1. ordered Hf0.5Zr0.5Ag5 [I4/mmm, tetragonal]: HSE06 volume 18.5 Å³ per atom
2. HgAt [F-43m, cubic], at the lattice parameters of AgAt: TASK density of states within about 0.2 eV of the Fermi level 0.540 states/eV per atom, mean Fermi velocity 5.313 10⁵ m/s
3. Ga2CO [P-4m2]: PBEsol energy of formation -0.62 eV per atom
4. Sc2CoIn [P4/mmm, tetragonal]: WC density of states within about 0.2 eV of the Fermi level 0.475 states/eV per atom, mean Fermi velocity 4.340 10⁵ m/s, spin polarisation near the Fermi level 16.80 %, largest spin moment on one atom 0.953 μB